- Na3Pu2Cl8 (C2/m): r2SCAN+rVV10 hole effective mass along the b axis 5.6 m_0, hole mass along an axis tilted 24° from [101] 35 m_0
- triclinic AgMn2Cl8 (#2): r2SCAN+U+rVV10 hole mass along an axis tilted 20° from [10−1] 3.4 m_0, effective mass of holes at 6° to the ac-plane normal 24 m_0